Relaxed structures from a DFT study of the aqueous oxidation of the Si-Ge bond of SiF3-Ge(SiH3)3 (a cluster model of SiGe) by peracetic acid; 3 further explicit waters, multistep oxidation

They can include metastable forms and fragments. Learned potentials proposed many of the starting structures.

The reactants' complex (2 C, 3 F, 1 Ge, 19 H, 6 O and 4 Si atoms, singlet), relaxed in B3LYP-D4 in a continuum of water:
35
pbc="F F F"
F -0.125 -2.545 0.156
Si 0.994 -1.813 -0.736
F 0.274 -1.359 -2.097
F 1.9 -3.059 -1.226
Ge 2.368 -0.207 0.327
Si 4.547 -1.191 0.431
Si 2.397 1.759 -1.049
Si 1.474 0.208 2.506
O -0.89 0.06 0.129
O -0.846 1.459 -0.136
C -1.568 1.807 -1.227
C -1.405 3.267 -1.518
O -2.231 1.021 -1.87
O -2.996 -1.674 -1.529
O -3.757 -2.324 1.01
O -2.491 -0.221 2.124
H 4.511 -2.45 1.218
H 5.479 -0.237 1.084
H 5.038 -1.488 -0.939
H 1.464 1.616 -2.192
H 3.773 1.956 -1.572
H 2.016 2.941 -0.238
H 2.6 0.401 3.456
H 0.64 1.434 2.494
H 0.658 -0.946 2.955
H -1.507 -0.005 0.942
H -2.399 3.705 -1.688
H -0.885 3.793 -0.708
H -0.822 3.361 -2.448
H -2.647 -0.757 -1.55
H -3.734 -1.674 -2.156
H -3.49 -2.139 0.073
H -3.351 -3.177 1.226
H -2.979 -1.036 1.825
H -2.011 -0.483 2.926

The products' complex (2 C, 3 F, 1 Ge, 19 H, 6 O and 4 Si atoms, singlet), relaxed in B3LYP-D4 in a continuum of water:
35
pbc="F F F"
F -1.297 -2.999 0.376
Si -1.711 -1.456 0.02
F -1.38 -1.047 1.674
F -2.064 -1.933 -1.574
Ge 0.465 -0.257 -2.024
Si 2.549 0.539 -1.137
Si 0.638 -2.438 -3.013
Si -0.76 1.329 -3.342
O -0.533 -0.385 -0.454
O 0.968 1.488 2.699
C 1.572 0.428 2.875
C 2.954 0.358 3.445
O 1.068 -0.748 2.557
O -3.27 -0.907 0.275
O -0.761 1.835 0.81
O -3.248 1.634 1.382
H 3.103 -0.472 -0.201
H 2.332 1.811 -0.403
H 3.513 0.767 -2.244
H -0.471 -2.696 -3.963
H 0.653 -3.472 -1.949
H 1.925 -2.496 -3.756
H -0.025 1.614 -4.601
H -2.096 0.768 -3.669
H -0.934 2.589 -2.576
H -3.395 0.712 1.056
H 3.259 1.337 3.833
H 3.003 -0.407 4.233
H 3.641 0.05 2.64
H -3.847 -0.975 -0.501
H 0.142 -0.706 2.192
H -1.745 1.84 1.116
H -0.159 1.718 1.619
H -3.446 1.607 2.332
H -0.644 0.968 0.271

An intermediate (2 C, 3 F, 1 Ge, 19 H, 6 O and 4 Si atoms, singlet), relaxed in B3LYP-D4 in a continuum of water:
35
pbc="F F F"
F -1.83 -1.737 -0.535
Si -1.453 -0.138 -0.021
F -1.186 -0.701 1.496
F -3.023 0.315 -0.103
Ge -0.041 0.138 -1.959
Si 1.384 -1.738 -2.357
Si -1.558 0.217 -3.812
Si 1.221 2.164 -1.993
O -0.852 1.478 0.399
O -1.463 2.057 1.598
C -0.615 2.142 2.63
C -1.267 2.801 3.81
O 0.537 1.743 2.607
O 1.901 -0.113 1.15
O -0.248 -3.675 0.549
O 1.563 -2.479 1.837
H 2.367 -1.937 -1.262
H 2.138 -1.525 -3.622
H 0.584 -2.983 -2.501
H -2.493 1.367 -3.676
H -2.366 -1.03 -3.885
H -0.826 0.369 -5.098
H 2.053 2.233 -3.226
H 0.314 3.342 -1.993
H 2.132 2.268 -0.825
H 1.678 -1.458 1.561
H -2.323 3.029 3.627
H -1.167 2.132 4.678
H -0.717 3.73 4.029
H 2.827 0.148 1.272
H 1.362 0.57 1.619
H -0.866 -3.047 0.114
H 0.116 -4.222 -0.166
H 1.307 -2.514 2.775
H 0.811 -2.946 1.282

The products' complex (2 C, 3 F, 1 Ge, 19 H, 6 O and 4 Si atoms, singlet), relaxed in B3LYP-D4 in a continuum of water:
35
pbc="F F F"
F 0.365 -1.63 1.373
Si 0.611 -1.697 -0.201
F 1.455 -3.037 -0.399
F -0.789 -2.016 -0.89
Ge 2.403 1.011 -0.355
Si 1.292 2.258 1.371
Si 2.697 2.094 -2.474
Si 4.387 -0.093 0.437
O 1.337 -0.456 -0.824
O -1.211 0.645 0.389
C -1.896 0.877 -0.602
C -1.396 1.662 -1.781
O -3.129 0.416 -0.736
O -3.848 -1.186 1.175
O -3.137 -3.619 0.059
O -1.944 -0.913 3.171
H 0.775 1.352 2.422
H 2.366 3.105 1.96
H 0.232 3.145 0.843
H 1.466 2.811 -2.885
H 3.036 1.061 -3.485
H 3.818 3.06 -2.353
H 5.079 -0.766 -0.691
H 3.978 -1.113 1.438
H 5.302 0.89 1.069
H -3.773 -3.972 -0.582
H -2.22 2.125 -2.34
H -0.871 0.961 -2.451
H -0.674 2.418 -1.451
H -3.389 -0.184 0.052
H -3.213 -1.093 1.924
H -3.658 -2.078 0.799
H -2.369 -3.356 -0.475
H -1.958 -1.629 3.826
H -1.125 -1.056 2.668

An intermediate (2 C, 3 F, 1 Ge, 19 H, 6 O and 4 Si atoms, singlet), relaxed in B3LYP-D4 in a continuum of water:
35
pbc="F F F"
F 0.412 -0.084 -1.397
Si 0.678 1.242 -0.309
F 0.998 2.216 -1.63
F 1.174 2.482 0.74
Ge -1.695 1.655 0.005
Si -3.028 0.251 -1.39
Si -2.437 1.342 2.254
Si -2.201 3.922 -0.56
O 0.576 0.074 1.112
O 1.856 -0.56 1.433
C 2.787 -0.166 0.602
C 4.13 -0.759 0.793
O 2.5 0.654 -0.291
O 1.92 -2.24 -1.87
O -0.804 -2.265 0.954
O 1.015 -3.669 -0.014
H -4.487 0.531 -1.27
H -2.659 0.409 -2.823
H -2.828 -1.183 -1.035
H -1.547 2.06 3.208
H -3.82 1.855 2.464
H -2.436 -0.098 2.63
H -3.64 4.245 -0.356
H -1.408 4.866 0.275
H -1.878 4.202 -1.986
H 0.208 -3.105 0.39
H 4.161 -1.392 1.688
H 4.866 0.055 0.863
H 4.364 -1.357 -0.102
H 1.391 -1.412 -1.787
H 1.729 -2.588 -2.755
H 1.403 -3.123 -0.823
H -1.558 -2.188 0.346
H -0.403 -1.36 0.994
H 0.661 -4.51 -0.354

An intermediate (2 C, 3 F, 1 Ge, 19 H, 6 O and 4 Si atoms, singlet), relaxed in B3LYP-D4 in a continuum of water:
35
pbc="F F F"
F 1.142 -1.002 1.452
Si -0.426 -1.696 1.189
F -2.014 -2.278 1.063
F 0.012 -2.978 2.107
Ge -0.132 -1.669 -1.178
Si 2.163 -1.872 -1.8
Si -1.045 0.403 -1.952
Si -1.41 -3.432 -2.161
O 2.667 1.153 1.256
O 2.429 1.736 -0.025
C 1.589 2.795 0.021
C 1.54 3.476 -1.311
O 0.993 3.135 1.023
O -1.057 -0.364 2.092
O -3.548 -0.004 2.542
O 0.155 1.559 3.119
H 2.962 -0.711 -1.339
H 2.743 -3.105 -1.204
H 2.291 -1.971 -3.279
H -0.49 0.786 -3.276
H -2.522 0.284 -2.079
H -0.755 1.493 -0.987
H -1.123 -3.557 -3.615
H -1.092 -4.735 -1.517
H -2.864 -3.173 -1.997
H 2.064 0.365 1.255
H 1.791 2.785 -2.126
H 0.543 3.909 -1.457
H 2.284 4.29 -1.297
H -0.497 0.425 2.512
H -2.062 -0.239 2.254
H -4.08 -0.056 1.731
H -3.709 0.889 2.891
H 0.884 1.26 3.686
H 0.576 2.1 2.409

A reactant or product on its own (3 F, 1 Ge, 9 H, 1 O and 4 Si atoms, singlet), relaxed in B3LYP-D4 in a continuum of water:
18
pbc="F F F"
F -0.546 3.81 0.166
Si 0.57 2.676 0.139
F 1.749 3.22 1.058
F 1.147 2.664 -1.347
O 0.027 1.281 0.605
Ge -0.169 -0.515 0.092
Si -2.505 -0.615 -0.445
Si 1.323 -0.796 -1.773
Si 0.51 -1.641 2.098
H -2.79 0.378 -1.511
H -2.84 -1.979 -0.925
H -3.306 -0.295 0.763
H 0.8 -0.082 -2.963
H 2.656 -0.254 -1.407
H 1.431 -2.247 -2.066
H 0.391 -3.107 1.897
H -0.366 -1.213 3.218
H 1.919 -1.287 2.401
